Computed values

HSE06 ΔSCF on r2SCAN+rVV10 geometries run on hydroxylated monoclinic HfO2(001), with 7.6 bridging OH per nm², surface O atom (bonded to H and 2 Hf; level with the surface's top heavy atom; one of 4 alike) (remark: its lab check passed, but had no case like this) finished: O 1s ionization potential (IP, relative to vacuum, aligned to one experimental line) = 536.46 eV, ΔBE(O 1s) vs. the substrate peak = 1.15 eV
PBEsol ΔSCF on r2SCAN+rVV10 geometries run on α-cristobalite SiO2(101) slab with single (Q3) silanols at a coverage of 4.9 nm⁻², surface O atom (bonded to Si, and to Al of the adsorbate; 0.3 Å below the adsorbate-free surface's top heavy atom) beside the adsorbed product of the step O-AlMe2* + NH3 → O-AlMe(NH2)* + CH4 (earlier: AlMe3 monomer binds at O-H and loses Me as CH4), coverage 0.61 per nm² (remark: its lab check passed, but had no case like this; the product may have lower forms) finished: binding energy Eb of the oxygen 1s level with respect to the vacuum level of the surface without adsorbates (calibrated to one measured line) = 536.73 eV, ΔBE(O 1s) vs. the substrate peak = -1.21 eV